Simulation summary

- lithium magnesium aluminum oxide LiMg2AlO4 (I-42m): AM05 electron effective mass m* 0.40 m0
- Cd2 Mg2 S3 Se1 (Amm2): DFT (PBEsol) electron effective mass m* 0.18 m0
- BaPbBO3Br (P3): DFT (PBEsol) electron effective mass m* 1.37 m0
- magnesium cadmium zinc sulfide MgCd2ZnS4 (R3m): r2SCAN meta-GGA electron effective mass m* 0.20 m0
- CdZn4Se4Te (R3m): HSE06 hybrid DFT electron effective mass m* 0.12 m0
- LiCuInAlTe4 (I-4): HSE12 (remark: doubtful) electron effective mass m* 0.43 m0
- At6 F3 La2 Y1 (Cm): r2SCAN+D3(BJ) electron effective mass m* 0.98 m0
- Br3 F1 (Cmc2_1): sX-LDA electron effective mass m* 0.65 m0
- cesium mercury lead sulfide Cs2Hg3Pb2S8 (P-1): HSE12s electron effective mass m* 0.46 m0
- ordered Mg0.5Hg0.5S (C2/m): SG4 electron effective mass m* 0.42 m0
- InGa6P7 (R3m): r2SCAN meta-GGA (remark: doubtful) electron effective mass m* 0.21 m0
- In3AlS6 (Cm): r2SCAN+D3(BJ) electron effective mass m* 0.58 m0
- Cd1 Li1 P1 Se4 (I-4): DFT (PBEsol) electron effective mass m* 1.14 m0
- francium lutetium oxide FrLuO2 (P6_3/mmc): r2SCAN meta-GGA electron effective mass m* 0.39 m0
- C4 Hf1 Si3 (P-4m2): GFN1-xTB (tight binding) electron effective mass m* 0.78 m0
- YFeB2O6 (R-3): DFT (PBEsol) (remark: not the ground state) electron effective mass m* 2.90 m0
- Cd2 S5 Se3 Zn6 (P3m1): DFT (PBEsol) electron effective mass m* 0.12 m0
- zinc titanium nitride ZnTiN2 (I-42d): DFT (PBEsol) electron effective mass m* 0.70 m0
- sodium lithium hafnium fluoride NaLiHfF6 (P312): r2SCAN meta-GGA (remark: doubtful) electron effective mass m* 4.89 m0
- C3 Ca3 Se1 (P-6m2): rev-vdW-DF2 (remark: doubtful) electron effective mass m* 1.28 m0
- Cd1 N1 S1 Y1 (R-3m): rVV10 electron effective mass m* 0.18 m0
- Mg4ZnO5 (R-3m): TASK electron effective mass m* 0.50 m0
- Li6 Po2 Te1 (Immm): optB86b-vdW (remark: doubtful) electron effective mass m* 0.36 m0
- rubidium palladium oxide Rb2PdO2 (Cmc2_1): HSE06 hybrid DFT electron effective mass m* 1.69 m0